Within PET-OMat-S (machine-learned potential), Nb2Ta3 (space group C2/m) (remark: without LO-TO splitting) is found to have an ω_max(Γ) of 180 cm-1.

SiGe₂S₆ (space group Fdd2) was studied in PBEsol (remark: without LO-TO splitting), where its ω_max(Γ) equals 537 cm-1.

SiSSe (space group Ima2) (+2% isotropic strain within the (010) plane) was studied in PET-OMAD-S+D3(BJ) (machine-learned potential) (remark: doubtful: it relaxed to a cell whose proportions differ from the given one's by over 8%; without LO-TO splitting), where its ω_max(Γ) equals 564 cm-1.

Within PET-MAD-S 1.6 (machine-learned potential), Mo₄W₃Nb₂ (space group P-3m1) (remark: without LO-TO splitting) is found to have an ω_max(Γ) of 220 cm-1.